Compound	Symmetry	Case	Functional	Remark	Result
an adatom of Mg on free-standing monolayer 2H-MoSe2	-	-	HSE06	-	highest stable charge 1 e; lowest stable charge 0.00 e
luzonite-type Ga0.75Al0.25As	-	Ga-site Si, an ordered alloy	r²SCAN with HSE06 band edges	this method missed its lab check	highest stable charge 1 e; lowest stable charge 0.00 e
ordered Ga0.5Al0.5Sb	P-4m2	Al-site Pb, an ordered alloy	r²SCAN+rVV10 with HSE06 band edges	this method missed its lab check	highest stable charge 1 e; lowest stable charge 0.00 e
ordered In0.125Al0.875N	Cm	Al-site Sr, an ordered alloy, on the 2a site with 4 N neighbours at a mean 1.91 Å	DD-RSH-CAM	a charge may not be stable; this method missed its lab check	highest stable charge 2 e; lowest stable charge -1 e
Si2CN4	Aea2	Si-site Ba	r²SCAN with HSE06 band edges	a further charge may be stable	highest stable charge 0.00 e; lowest stable charge -2 e
rutile GeO2	-	O-site P	HSE06	not checked against measurements	highest stable charge 7 e
cubic perovskite SrTiO3	-	Sr-site Sc	DD-RSH-CAM	a further charge may be stable; this method missed its lab check	highest stable charge 1 e; lowest stable charge 0.00 e
ordered GeSe0.75S0.25	P-1	S-site N, an ordered alloy	DD-RSH-CAM	a lower state may be missing; a further charge may be stable; this method missed its lab check	highest stable charge 0.00 e; lowest stable charge -1 e
ordered Mg0.125Zn0.875Se	F-43m	Se-site Si, an ordered alloy, on the 16e site with 4 Zn neighbours at a mean 2.47 Å	HSE06	a further charge may be stable	highest stable charge 4 e; lowest stable charge -2 e
zinc-blende ZnS	F-43m	Zn-site Ir	r²SCAN with HSE06 band edges	-	highest stable charge 2 e
α-As2Se3	-	Au at an interstitial site	HSE06	a lower state may be missing; a charge may not be stable; a further charge may be stable; this method missed its lab check	highest stable charge 3 e
ordered In0.5Al0.5P	P-4m2	Al-site K	DD-RSH-CAM	a further charge may be stable	highest stable charge 1 e; lowest stable charge -2 e